Calculations on the (Ge_Si + O_N) complex in beta-Si3N4 (space group P63/m) (charge 0, spin 1/2, on the N site with 3 Si at a mean 1.73 Å, about Cs symmetry, nucleus: N with 3 Si at 1.74 Å, 3.76 Å from the atom with the most spin) with PBEsol on HSE06 geometries (remark: this charge is never the stable one) yield an a_iso(¹⁴N) of 1.17 MHz, a dipolar hyperfine coupling T of ¹⁴N (A∥ = A_iso + 2T) of 0.69 MHz, a C_Q(¹⁴N) of -2.22 MHz and a spin density integrated over the atom's Voronoi cell of 0.021 electrons.